DFT results

PBE predicts that the (100) surface of LaCo2GeSi (I4mm) (4.0 Å film) has a mean distance to the closest neighbouring atom of 2.373 Å, a distance between the top and bottom atomic planes of the slab of 2.998 Å and a separation of the closest pair of atoms of 2.274 Å. r2SCAN predicts that the (001) surface of alpha-ZrSi (Pnma) (7.9 Å film) has a mean distance to the closest neighbouring atom of 2.564 Å, a distance between the top and bottom atomic planes of the slab of 6.786 Å and a separation of the closest pair of atoms of 2.409 Å. PBE predicts that the (100) surface of Zr4CoAu (I422) (10.0 Å film) has a mean distance to the closest neighbouring atom of 2.652 Å, a distance between the top and bottom atomic planes of the slab of 8.301 Å and a separation of the closest pair of atoms of 2.522 Å. PBE+D3(BJ) predicts that a nanosheet of Hf2ZrSe4Te2 (#12) (2 monolayers) has a mean distance to the closest neighbouring atom of 2.710 Å, an out-of-plane distance between the outermost atoms of 9.989 Å and an average interlayer spacing of 6.333 Å. PBEsol gives the (010) surface plane of TiW (#65) (film thickness 4.5 Å) a mean distance to the closest neighbouring atom of 2.602 Å, a distance between the top and bottom atomic planes of the slab of 2.185 Å and a separation of the closest pair of atoms of 2.513 Å. PBE predicts that the (100) surface plane of In2GaSb3 (#119) (film thickness 9.2 Å) has a mean distance to the closest neighbouring atom of 2.780 Å, a distance between the top and bottom atomic planes of the slab of 7.560 Å and a separation of the closest pair of atoms of 2.681 Å. PBE gives the (100) surface plane of CaYAgGe (#12) (film thickness 5.5 Å) a mean distance to the closest neighbouring atom of 2.863 Å, a distance between the top and bottom atomic planes of the slab of 3.218 Å and a separation of the closest pair of atoms of 2.650 Å. PBEsol predicts that the (110) surface of Co2FeAl (Fm-3m) (8.0 Å film) has a mean distance to the closest neighbouring atom of 2.387 Å, a distance between the top and bottom atomic planes of the slab of 6.236 Å and a separation of the closest pair of atoms of 2.359 Å. PBE gives the (101) surface plane of white tin (Sn) (film thickness 14.2 Å) a mean distance to the closest neighbouring atom of 2.992 Å, a distance between the top and bottom atomic planes of the slab of 10.90 Å and a separation of the closest pair of atoms of 2.986 Å. PBE predicts that the (11-20) surface plane of ordered Cs0.5Rb0.5I (#166) (film thickness 5.4 Å) has a mean distance to the closest neighbouring atom of 3.591 Å, a distance between the top and bottom atomic planes of the slab of 2.631 Å and a separation of the closest pair of atoms of 3.548 Å. PBEsol gives a nanosheet of Sn3SeS5 a mean distance to the closest neighbouring atom of 2.582 Å, an out-of-plane distance between the outermost atoms of 3.095 Å, a lattice constant a of 6.357 Å, a mean bond length at the Se site for 3-fold coordination of 2.687 Å and a mean bond length at the S site for 3-fold coordination of 2.574 Å. PBE gives the (110) surface plane of ordered Sr0.5Ca0.5 (#123) (film thickness 14.4 Å) a mean distance to the closest neighbouring atom of 4.012 Å, a distance between the top and bottom atomic planes of the slab of 11.77 Å and a separation of the closest pair of atoms of 3.930 Å. PBE predicts that the (010) surface of CoNiSi2 (Pmc21) (17.5 Å film) has a mean distance to the closest neighbouring atom of 2.264 Å, a distance between the top and bottom atomic planes of the slab of 16.52 Å and a separation of the closest pair of atoms of 2.212 Å. PBEsol gives the (010) surface of NbWGe2Si2 (Cm) (9.8 Å film) a mean distance to the closest neighbouring atom of 2.601 Å, a distance between the top and bottom atomic planes of the slab of 8.303 Å and a separation of the closest pair of atoms of 2.518 Å. PBE+D3(BJ) gives a sheet of HfTe5 (Cmcm) (1 layer) a mean distance to the closest neighbouring atom of 2.890 Å, an out-of-plane distance between the outermost atoms of 5.214 Å, a lattice constant a of 3.976 Å and a lattice parameter b of 13.56 Å. PBEsol gives the (100) surface plane of ordered ZnSe0.5Te0.5 (#31) (film thickness 8.3 Å) a mean distance to the closest neighbouring atom of 2.446 Å, a distance between the top and bottom atomic planes of the slab of 6.870 Å and a separation of the closest pair of atoms of 2.368 Å.